low-density non-crystalline InGaZnO4 (mass density 5.24 g/cm³), O atom (bonded to 1 Ga and 2 Zn; 2.99 Å from the defect) at an O vacancy holding one H (charge +1; as H on metal; the missing O was bonded to 2 Ga and 1 Zn; nearest metals Ga at 1.7 Å, Ga at 1.8 Å, Zn at 3.4 Å, Ga at 3.9 Å and In at 3.9 Å)
functional: r²SCAN
remark: such values missed their lab check; a learned potential made the glass
quadrupole coupling C_Q of ¹⁷O: 4.67 MHz
field-gradient asymmetry η: 0.47